Computed values

r2SCAN meta-GGA gives TaNb$_{2}$MoAs$_{8}$ (#6) a calculated density of 8.218 g/cm³, a mean nearest-neighbour distance of 2.600 angstrom, a cell parameter a of 7.769 angstrom, a cell length b of 3.410 angstrom, a c of 8.707 angstrom and a β (conventional cell) of 111.5 deg. r2SCAN meta-GGA gives Rb8SiGeO8 (P1) a calculated density of 4.078 g/cm³, a mean nearest-neighbour distance of 2.174 angstrom, a cell parameter a of 6.816 angstrom, a cell length b of 6.931 angstrom, a c of 9.333 angstrom and an average nearest-neighbor distance around Si (CN = 4) of 1.661 angstrom. r2SCAN meta-GGA predicts that CoPt3Cu5 (Fmm2) has a calculated density of 13.71 g/cm³, a mean nearest-neighbour distance of 2.555 angstrom, a cell parameter a of 3.720 angstrom, a cell length b of 11.31 angstrom, a c of 11.08 angstrom and an average nearest-neighbor distance around Co (CN = 12) of 2.617 angstrom. GGA-PBEsol gives Zn$_{2}$Ge$_{2}$SbAs$_{3}$ (#5) a calculated density of 5.432 g/cm³, a mean nearest-neighbour distance of 2.462 angstrom, a cell parameter a of 12.76 angstrom, a cell length b of 5.765 angstrom, a c of 5.783 angstrom and a β (conventional cell) of 116.5 deg. GGA-PBEsol gives Y$_{2}$Cu$_{4}$Al$_{3}$Ga (#38) a calculated density of 5.721 g/cm³, a mean nearest-neighbour distance of 2.543 angstrom, a cell parameter a of 5.753 angstrom, a cell length b of 6.036 angstrom, a c of 9.740 angstrom and an average nearest-neighbor distance around Ga (CN = 5) of 2.421 angstrom. r2SCAN meta-GGA predicts that Nb3Ru3GeSi2 (P-62m) has a calculated density of 8.753 g/cm³, a mean nearest-neighbour distance of 2.522 angstrom, a cell parameter a of 6.359 angstrom, a c of 3.851 angstrom and an average nearest-neighbor distance around Nb (CN = 15) of 2.963 angstrom. r2SCAN meta-GGA predicts that Lu$_{4}$Te$_{3}$O$_{4}$ (#12) has a calculated density of 8.767 g/cm³, a mean nearest-neighbour distance of 2.376 angstrom, a cell parameter a of 5.833 angstrom, a cell length b of 12.93 angstrom, a c of 5.831 angstrom and a β (conventional cell) of 98.93 deg. HSE06 hybrid DFT predicts that Pb5SnSe4S2 (P2/m) has a calculated density of 7.563 g/cm³, a mean nearest-neighbour distance of 3.016 angstrom, a cell parameter a of 7.444 angstrom, a cell length b of 4.298 angstrom, a c of 10.53 angstrom and a β (conventional cell) of 90.04 deg.